[LDA] MoMn2Ga [P4/mmm]: density of states within about 0.4 eV of the Fermi energy = 1.125 states/eV per atom, highest spin moment of any atom = 0.000 μ_B
[r2SCAN+SOC] cubic MnAl (manganese aluminum) [Pm-3m, #221]: density of states within about 0.4 eV of the Fermi energy = 0.512 states/eV per atom, highest spin moment of any atom = 3.277 μ_B, maximum on-site orbital magnetic moment (absolute value) = 0.013 μ_B; vs measured: MnAl (τ, P4/mmm): ordered moment = 1.94 μB (for Mn)